1. Ag2FeSiS4 (Fmm2): r2SCAN meta-GGA bulk modulus 68 GPa
2. monoclinic ordered Ge0.5Si1.5C3 (Cm, No. 8): DFT (PBEsol) bulk modulus 210 GPa